{"formula": "BiScO4", "sg": "P2/c", "case": "(010) surface, ending in 2 O over Sc, from the bulk band edges", "xc": "hybrid DFT (HSE06)", "electron affinity [eV]": 5.77}
{"formula": "emplectite (BiCuS2)", "case": "(102)-oriented surface, top layer S, then 2 Cu, from the bulk band edges", "xc": "hybrid DFT (HSE06)", "electron affinity [eV]": 4.12}
{"formula": "La3InTe6(010) surface", "sg": "#36", "case": "top layer 2 Te, then Te, from the bulk band edges", "xc": "hybrid DFT (HSE06)", "electron affinity [eV]": 4.11}
{"formula": "ZnBeO2(110) surface", "sg": "#122", "case": "top layer O, then ZnBe, from the bulk band edges", "xc": "DFT (r2SCAN)", "electron affinity [eV]": 3.27}
{"formula": "Sr2MnGaO5(110) surface", "sg": "#46", "case": "top layer half a layer of Mn, then SrO, from the bulk band edges", "xc": "r2SCAN+U", "electron affinity [eV]": 2.97}
{"formula": "MgV2O4", "sg": "I41/a", "case": "(101) surface, ending in half a plane of V over Mg, from the bulk band edges", "xc": "r2SCAN+U", "electron affinity [eV]": 2.04}
{"formula": "Cu10Hg3Zn2Sn5S20(20-1) surface", "sg": "#5", "case": "top layer S (out of CuS2), then Zn, S, Cu, S, Sn, CuS2, Hg, CuS2, Sn, S, Cu, S, Zn, CuS2 and Sn, from the bulk band edges", "xc": "hybrid DFT (HSE06)", "electron affinity [eV]": 5.19}
{"formula": "MgNb2O4(011) surface", "sg": "#57", "case": "top layer 2 O, then MgNb, from the bulk band edges", "xc": "DFT (r2SCAN)", "electron affinity [eV]": 3.03}
{"formula": "Mg2SiO4 (dimagnesium silicate)", "sg": "#164", "case": "(10-10)-oriented surface, top layer half a layer of Mg, then 2 O, from the bulk band edges", "xc": "DFT (r2SCAN)", "electron affinity [eV]": -0.46}
{"formula": "hexagonal dilithium peroxide(0001) surface", "sg": "#194", "case": "top layer half a layer of Li, then O, from the bulk band edges", "xc": "DFT (r2SCAN)", "electron affinity [eV]": 0.34}
{"formula": "beta-dialuminium titanium pentaoxide(100) surface", "case": "top layer Al2TiO5, then Al2TiO5, from the bulk band edges", "xc": "hybrid DFT (HSE06)", "electron affinity [eV]": 2.72}
{"formula": "LiAuS(010) surface", "sg": "#70", "case": "top layer S, then half a layer of Li and 2 Au, from the bulk band edges", "xc": "DFT (r2SCAN)", "electron affinity [eV]": 3.81}
{"formula": "CaMgSi (calcium magnesium silicide)", "sg": "#62", "case": "(001)-oriented surface, top layer Ca, then Si, from the bulk band edges", "xc": "DFT (r2SCAN)", "electron affinity [eV]": 2.25}
{"formula": "SrBi2O6(0001) surface", "sg": "#162", "case": "top layer half a layer of Sr, then 3 O, from the bulk band edges", "xc": "hybrid DFT (HSE06)", "electron affinity [eV]": 3.82}
{"formula": "BiCuOSe", "sg": "P4/nmm", "case": "(101) surface, ending in Se over CuO, from the bulk band edges", "xc": "hybrid DFT (HSE06)", "electron affinity [eV]": 4.38}
{"formula": "Cu2Al2Te3Se(110) surface", "sg": "#5", "case": "top layer Te, then Al, from the bulk band edges", "xc": "r2SCAN+rVV10", "electron affinity [eV]": 3.76}
{"formula": "Cu2CdGeTe4", "sg": "I-42m", "case": "(001) surface, ending in half a plane of Cu over 2 Te, from the bulk band edges", "xc": "r2SCAN+rVV10", "electron affinity [eV]": 4.47}
{"formula": "Mn3WO6(11-20) surface", "sg": "#148", "case": "top layer half a layer of Mn, then 2 O, from the bulk band edges", "xc": "r2SCAN+U", "electron affinity [eV]": 2.41}
{"formula": "half-Heusler ScNiBi(111) surface", "case": "top layer Sc, then Ni, from the bulk band edges", "xc": "hybrid DFT (HSE06)", "electron affinity [eV]": 3.14}
{"formula": "BaNb2O3(PO4)2(10-14) surface", "sg": "#167", "case": "top layer O, then O, O and Nb, from the bulk band edges", "xc": "hybrid DFT (HSE06)", "electron affinity [eV]": 6.01}
{"formula": "Ga2S3 (digallium trisulfide)", "sg": "#44", "case": "(100)-oriented surface, top layer Ga2S3, then Ga2S3, from the bulk band edges", "xc": "hybrid DFT (HSE06)", "electron affinity [eV]": 3.97}
{"formula": "BeAl2SiN4", "sg": "I-42m", "case": "(101) surface, ending in half a plane of Be over N, from the bulk band edges", "xc": "hybrid DFT (HSE06)", "electron affinity [eV]": 2.32}
{"formula": "Zn2TeSe(010) surface", "sg": "#8", "case": "top layer Zn2TeSe, then Zn2TeSe, from the bulk band edges", "xc": "r2SCAN+rVV10", "electron affinity [eV]": 3.91}
{"formula": "LiMgInMo3O12(010) surface", "sg": "#2", "case": "top layer O, then 2 O and Mo, from the bulk band edges", "xc": "hybrid DFT (HSE06)", "electron affinity [eV]": 4.86}